Calculated properties

vacuum-separated HfO2 (110) slab containing 8 cation planes and constructed from the non-centrosymmetric orthorhombic structure (space group Pca2_1), polar axis c, with 1 H2O taken up on each face per 36 Å² cell; r2SCAN on r2SCAN+rVV10 geometries (remark: the same calculation in r2SCAN+rVV10 missed its lab check); γ_surf (mean of both faces, relative to the crystal and free H2O at 0 K) 0.8 J m⁻²; integral adsorption energy per H2O, starting from the uncovered film (negative for exothermic uptake) -2.280 eV
M-phase (P21/c) ZrO2 (-111) film with 8 layers of metal ions and vacuum on both sides, with 4 H2O taken up on each face per 44 Å² cell; r2SCAN on r2SCAN+rVV10 geometries (remark: the same calculation in r2SCAN+rVV10 missed its lab check); γ_surf (mean of both faces, relative to the crystal and free H2O at 0 K) -0.4 J m⁻²; integral adsorption energy per H2O, starting from the uncovered film (negative for exothermic uptake) -1.080 eV
M-phase (P21/c) Hf0.5Zr0.5O2 (110) film with 8 layers of metal ions and vacuum on both sides, Hf and Zr in alternate planes, with 3 × (O replaced by NH) on each face per 38 Å² cell; one-shot HSE06 on r2SCAN+rVV10 orbitals and geometries (remark: not checked against measurements); γ_surf (mean of both faces, relative to the crystal and free NH3 and H2O at 0 K) 2.8 J m⁻²; E_form referenced to monoclinic P21/c bulk and free molecular NH3 and H2O at 0 K 829.8 meV per cation; energy of the parent bulk crystal relative to the bulk monoclinic (P21/c) phase 0.1 meV per cation; formation energy per NH replacing one O of the pristine slab, using NH3 and producing H2O (negative if favorable) 1.066 eV